Simulation summary

We ran r2SCAN and HSE06 on AgCrO6Te (Cc) and found that its stiffness coefficient c11 is 273 GPa, its stiffness coefficient c12 is 118 GPa, its stiffness coefficient c13 is 56.0 GPa, its stiffness coefficient c22 is 242 GPa, its stiffness coefficient c23 is 49.0 GPa and its stiffness coefficient c33 is 111 GPa.